{"compound": "one CH4 molecule on free-standing monolayer h-BN with a four-atom hole (one N and its three neighbours) whose 6 rim atoms are replaced by O", "method": "transition-state theory on rev-vdW-DF2 on r²SCAN+rVV10 geometries", "remark": "not checked against measurements; rough, by a factor of ten or more; no tunnelling", "log10 of the rate of crossing the barrier through the sheet in s⁻¹ (per opening, from the gas at 1 bar, 25 °C)": -29.7, "log10 of the rate of crossing the barrier through the sheet in s⁻¹ (per opening, from the gas at 1 bar, 400 °C)": -10.3}